DFT results

At the PBEsol level, cobalt phosphosulphide (CoPS) [Pmn21, orthorhombic] shows an optical absorption threshold at 10 per micron of 1.322 eV, an optical reflectance for 589 nm light of 48.81 %, a real refractive index (589 nm) of 5.173, a k (589 nm) of 1.521, a real refractive index (193 nm) of 1.573 and a k (193 nm) of 2.083. At the PBEsol level, ordered Mg0.5Zn0.5S0.5Te0.25Se0.25 [Pm, monoclinic] shows an optical absorption threshold at 10 per micron of 3.307 eV, an optical reflectance for 589 nm light of 22.42 %, a real refractive index (589 nm) of 2.794, a k (589 nm) of 0.106, a real refractive index (193 nm) of 2.069 and a k (193 nm) of 1.925. According to r²SCAN, Be2CdS3 [Cc, monoclinic] (on the lattice of MgBe2S3) has an optical absorption threshold at 10 per micron of 4.297 eV, an optical reflectance for 589 nm light of 17.65 %, a real refractive index (589 nm) of 2.449, a k (589 nm) of 0.000, a real refractive index (193 nm) of 3.259 and a k (193 nm) of 1.367. According to r²SCAN, germanium(IV) oxide (GeO2) [Pbca, orthorhombic] has an optical absorption threshold at 10 per micron of 5.082 eV, an optical reflectance for 589 nm light of 10.95 %, a real refractive index (589 nm) of 1.989, a k (589 nm) of 0.000, a real refractive index (193 nm) of 2.228 and a k (193 nm) of 0.394. Measurements on GeO2 (amorphous) find a refractive index of 1.607 (at 589 nm).